Simulation summary

formula, symmetry, case, functional, remark, result
O18Rh6Sr5, Im-3, -, r²SCAN, -, plasmonic FOM (−Re ε/Im ε) at 633 nm 0.00; reflectance R at λ = 633 nm 23 %; average interband ε_2 from 800 to 2500 nm 8.2; spectrally averaged (700–1350 nm) volume-normalised absorption of a small nanosphere in water 6.8 μm² per μm³; spectrally averaged (400–700 nm) volume-normalised absorption of a small nanosphere in water 9.2 μm² per μm³
PtZr, Cmcm, -, r²SCAN, -, magnetic moment 0.00 μB/atom
ordered Hf0.5Zr0.5N, R-3m, -, GGA-PBEsol, -, G 164 GPa; Young modulus 411 GPa
Ba3Ni2O6, I4/mmm, -, "Meep, on r2SCAN", -, contrast for dense lines and spaces on the mask 99.9 %; mask ΔBF between two pitches 16.3 nm
orthorhombic perovskite CaO3Ru, -, -, "r2SCAN+DMFT at 600 K, paramagnetic, with an assumed rate for phonons", -, electrical resistivity at 600 K from dynamical mean-field theory 264 μΩ·cm
Al17O21N3, P1, -, G0W0@r2SCAN, -, minimum vertical band gap from one-shot GW with spin-orbit coupling 7.34 eV; lowest direct bandgap relative to the fundamental bandgap (one-shot GW with spin-orbit interaction) 0.02 eV
Ti2CN, R-3m, -, linear response in LDA, -, max. Stoner factor 0.38
HgIn4P4S, R3m, -, perturbation theory (r2SCAN), -, electronic relative permittivity ε_el provided to AMSET 9.6
C3TaZr2, I4/mmm, -, r²SCAN, -, G 201 GPa; Young modulus 481 GPa
rock-salt PbSe, Fm-3m, carriers: electrons, "HSE06 with spin-orbit coupling where it matters, at 300 K", -, electron density-of-states effective mass (HSE06) 0.15 m0
GeZr3, P4_2/n, -, r²SCAN, -, intermediate principal plasma energy normalized to the largest 0.76; fraction of incident solar radiation absorbed by a flat surface 44 %; visible light transmission (VLT) at 10 nm film thickness 27 %; plasmonic FOM (−Re ε/Im ε) at 633 nm 0.046; reflectance R at λ = 633 nm 54 %; absolute reflectance anisotropy between polarizations at 633 nm 1 points
ordered Mg0.5Zn0.5SiP2, I-4, -, HSE, -, "lattice thermal conductivity along the a axis at 300 K from the Boltzmann transport equation with HSE06 19.54 W m-1 K-1; lattice thermal conductivity along the b axis at 300 K from the Boltzmann transport equation with HSE06 19.54 W m-1 K-1; lattice part of the thermal conductivity parallel to c at 300 K (Boltzmann transport theory, HSE06 hybrid DFT) 19.58 W m-1 K-1; mean free path above which phonons carry half of the heat at 300 K (Boltzmann transport, HSE06) 330.1 nm; isotopically pure mean κ_L at 300 K (HSE06, BTE) 20.19 W m-1 K-1; relative weight of the four-phonon channel in the scattering of phonons that carry heat, from HSE06-based Boltzmann transport at 300 K 5.6 %"
NdFe2Al, Pmma, (001) surface, r²SCAN, -, surface formation energy 0.91 J m-2
NiSiV, Pnma, "gap: HSE06, wavelength: 193, period: 40, width: 12, height: 150", "Meep, on r2SCAN", -, 193 nm extinction ratio as a wire-grid polarizer 35.7 dB; wire-grid polarizer transmittance at 193 nm 53 %
ordered MgSn0.5Ge0.5P2, I-4, -, r2SCAN+rVV10, -, calculated band gap E_g 1.82 eV
Bi3O6Sr, R-3, -, r2SCAN+rVV10, -, magnetic moment 0.10 μB/atom
LiH2PO4, Pna21, -, r2SCAN+rVV10, -, bulk elastic modulus 35 GPa
BaBS3, Pnnm, -, HSE, -, calculated band gap E_g 3.48 eV
KPd2In3, Cmcm, -, anisotropic Eliashberg theory in r2SCAN, -, "T_c (anisotropic Eliashberg, r2SCAN, any SOC correction included) 0.3 K"
Ag2MgSiTe4, I-42m, -, "at 0 K, r2SCAN+rVV10", -, largest component of the clamped Pockels tensor 5.83 pm/V; largest product of refractive index cubed and clamped Pockels coefficient 131.1 pm/V; clamped (n³r/ε)_max with ε along the field 13.32 pm/V
LaAgTe2, P3m1, -, HSE, -, "lattice thermal conductivity along the a axis at 300 K from the Boltzmann transport equation with HSE06 1.58 W m-1 K-1; lattice thermal conductivity along the b axis at 300 K from the Boltzmann transport equation with HSE06 1.58 W m-1 K-1; lattice part of the thermal conductivity parallel to c at 300 K (Boltzmann transport theory, HSE06 hybrid DFT) 0.89 W m-1 K-1; mean free path above which phonons carry half of the heat at 300 K (Boltzmann transport, HSE06) 38.9 nm; isotopically pure mean κ_L at 300 K (HSE06, BTE) 1.35 W m-1 K-1; relative weight of the four-phonon channel in the scattering of phonons that carry heat, from HSE06-based Boltzmann transport at 300 K 18.4 %"
orthorhombic MgGeN2, Pna21, -, Boltzmann equation in r2SCAN, -, "r2SCAN BTE coherent share of κ_lat at 300 K 0.40 %; ratio of maximum to minimum directional lattice thermal conductivity at 300 K from the Boltzmann transport equation with the r2SCAN functional 1.08; minimum over directions of the r2SCAN lattice thermal conductivity (LTC) at 300 K 62.6 W m-1 K-1; mean relative phonon linewidth at 300 K (BTE, r2SCAN) 0.41 %; orientation-averaged phonon thermal conductivity at 300 K from r²SCAN Boltzmann transport calculations 65.40 W m-1 K-1"
double perovskite AlCa2NbO6, -, -, "r2SCAN with independent particles and HSE06's gap, where absorption reaches 1 per μm", "by direct transitions alone, 0.18 eV above the indirect gap", photon energy at α = 1 × 10⁴ cm⁻¹ 5.28 eV
chalcopyrite As2CdSi, -, -, Boltzmann equation in the hybrid HSE06, -, wave-like tunneling fraction of κ_L at 300 K from the Boltzmann transport equation with HSE06 1.35 %; ratio of the largest to the smallest principal lattice thermal conductivity at 300 K calculated with the HSE06 hybrid functional 1.11; HSE06 lattice thermal conductivity along the least conductive direction at 300 K 7.87 W m-1 K-1; mean relative phonon linewidth at 300 K (HSE06) 0.9 %; direction-averaged lattice thermal conductivity κ_lat at 300 K from the HSE06 phonon BTE 8.47 W m-1 K-1